First-principles data

[HSE06 with spin–orbit coupling] trigonal Cu1 S2 Sc1 (No. 156), hole-type charge carriers: highest power factor normalised by the relaxation time at 300 K = 14 ×10¹⁰ W/(m K² s), highest power factor normalised by the relaxation time at 600 K = 36 ×10¹⁰ W/(m K² s), highest power factor normalised by the relaxation time at 900 K = 64 ×10¹⁰ W/(m K² s)
[HSE06 hybrid DFT] rhombohedral Rb1 S2 Sm1 (No. 166), hole-type charge carriers: thermopower at 300 K for a doping level of 1e+18 cm⁻³ = 564 uV/K, thermopower at 300 K for a doping level of 1e+19 cm⁻³ = 368 uV/K, thermopower at 300 K for a doping level of 1e+20 cm⁻³ = 182 uV/K, thermopower at 300 K for a doping level of 1e+21 cm⁻³ = 46 uV/K
[r2SCAN+rVV10] orthorhombic ordered Cd0.5Zn0.5Se (No. 31), temp. 300 K: median mean free path of heat carriers = 60 nm, median vg of heat-carrying phonons = 1.7 km/s, median heat-carrier lifetime = 39 ps
[r2SCAN meta-GGA] monoclinic Au1 Bi2 Gd1 O6 (No. 10), temp. 300 K: frequency below which phonons contribute 50% of κL = 44 cm^-1, frequency below which phonons contribute 90% of κL = 128 cm^-1
[r2SCAN and r2SCAN+rVV10] orthorhombic ordered Mg0.5Cd0.5Te (No. 26) (remark: signs depend on the cell's orientation): electrooptic constant r33 = 3.83 pm/V, electrooptic constant r23 = -1.96 pm/V, electrooptic constant r51 = -1.78 pm/V, electrooptic constant r13 = -1.73 pm/V, electrooptic constant r42 = -1.67 pm/V
[r2SCAN meta-GGA] triclinic Bi4 O11 V2 (No. 2): total (electronic + ionic) dielectric constant = 42 [experiment: Bi4 O11 V2 (phase not stated): static permittivity 63 (ceramic, combustion-synthesised)]
[r2SCAN and r2SCAN+rVV10] rhombohedral Mg1 Se1 Te1 Zn1 (No. 160): largest electro-optic tensor element rij = 2.40 pm/V, largest EO figure of merit n³r = 34.8 pm/V, maximum n³r/ε with ε along the applied field = 4.14 pm/V
[r2SCAN meta-GGA] hexagonal C2 Ga1 Hf3 (No. 194): single-axis rms displacement u_rms (Hf, 0 K) = 0.026 Å, single-axis rms displacement u_rms (Ga, 0 K) = 0.049 Å, single-axis rms displacement u_rms (C, 0 K) = 0.050 Å